Simulation summary

Crystal & Space group & System & Method & Remark & Result \\
\hline
hydroxyl-covered (0001) face of alpha-Al$_{2}$O$_{3}$ bearing 15.3 bridged OH groups per square nanometre & - & C atom (in C10H14IrO4; bonded to O and 2 C; C-O 1.25 Å, C-C 1.42 to 1.51 Å; one of 2 alike) of the adsorbed product of the step O-H* + Ir(acac)3 → O-Ir(acac)2* + Hacac, adsorbate coverage of 0.73 per nm² & PBEsol ΔSCF on r2SCAN+rVV10 geometries & not checked against measurements; the product may have lower forms & core-level C 1s binding-energy shift (relative to C bonded to O and 2 C in gaseous Ir(acac)3) -1.11 eV \\
(101) surface of α-cristobalite SiO$_{2}$ with a single-silanol density of 4.9 nm⁻² & - & C atom (in C7H9Ru; bonded to 2 H and 2 C) of the adsorbed product of the step O-H* + Ru(EtCp)(dmpd) → O-Ru(EtCp)* + Hdmpd (dmpd = 2,4-dimethylpentadienyl), adsorbate coverage of 0.61 per nm² & HSE06 ΔSCF on r2SCAN+rVV10 geometries & not checked against measurements; the product may have lower forms & core-level C 1s binding-energy shift (relative to C bonded to 2 H and 2 C in gaseous Ru(EtCp)(dmpd)) 0.18 eV \\
cubic diamond (carbon) & - & substitutional B next to substitutional B, charge 0, atom: C with 1 B at 1.53 Å and 3 C at 1.53 to 1.57 Å, 1.5 Å from the defect & HSE06 ΔSCF on r2SCAN geometries & such values missed their lab check & C 1s binding energy shift with respect to the pristine bulk -0.91 eV \\
monoclinic hafnium dioxide & P2$_{1}$/c, no. 14 & C dopant on an O site next to a C dopant on an O site, charge 0, on the O site with 4 Hf at 2.14 to 2.25 Å and the O site with 3 Hf at 2.04 to 2.14 Å, atom: C with 1 C at 1.39 Å and 3 Hf at 2.16 to 2.39 Å, part of the defect & HSE06 ΔSCF on r2SCAN geometries & such values missed their lab check & C 1s core-level shift with respect to the carbon interstitial in the +4 charge state -9.13 eV \\
clean TiN(100) & - & C atom (bonded to H, O and C, and to Ti of the surface) of intact adsorbed butanal, adsorbate coverage of 0.86 per nm² & RPBE ΔSCF on r2SCAN+rVV10 geometries & not checked against measurements & core-level C 1s binding-energy shift (relative to C bonded to H, O and C in gaseous butanal, after adding the adsorbate-free surface's work function) -6.33 eV \\
Si(100)-(2×1), with one Cl on each dimer atom & - & C atom (in C6H10; bonded to 3 H and C; one of 2 alike) of reacted 3-hexyne (turned into C6H10Cl (with Cl from the slab, on Si)), coverage 0.85 per nm² & r2SCAN ΔSCF on r2SCAN+rVV10 geometries & not checked against measurements; other products may be lower & core-level C 1s binding-energy shift (relative to C bonded to 3 H and C in gaseous hexyne) -0.71 eV; initial-state part of the C 1s shift (relative to C bonded to 3 H and C in gaseous hexyne) 0.73 eV; final-state (screening) part of the C 1s shift (relative to C bonded to 3 H and C in gaseous hexyne) -1.44 eV \\
pristine (001) facet of C54-type TiSi$_{2}$ & - & C atom (bonded to 2 H and 2 C) of intact adsorbed EtCOOH, adsorbate coverage of 0.64 per nm² & RPBE ΔSCF on r2SCAN+rVV10 geometries & not checked against measurements; the thin slab distorts; the surface is metastable, as it has a lower form; a bond of the surface opens & core-level C 1s binding-energy shift (relative to C bonded to 2 H and 2 C in gaseous EtCOOH, after adding the adsorbate-free surface's work function) -2.00 eV \\
O-covered Ir(111) (0.25 ML, fcc sites, 2×2) & - & C atom (bonded to H, N and C; one of 2 alike) of intact adsorbed pyridine, adsorbate coverage of 0.98 per nm² & r2SCAN ΔSCF on r2SCAN+rVV10 geometries & not checked against measurements; at best metastable, as a reacted form is lower & core-level C 1s binding-energy shift (relative to C bonded to H, N and C in gaseous pyridine, after adding the adsorbate-free surface's work function) -0.71 eV; initial-state part of the C 1s shift (relative to C bonded to H, N and C in gaseous pyridine, after adding the adsorbate-free surface's work function) 1.89 eV; final-state (screening) part of the C 1s shift (relative to C bonded to H, N and C in gaseous pyridine, after adding the adsorbate-free surface's work function) -2.60 eV \\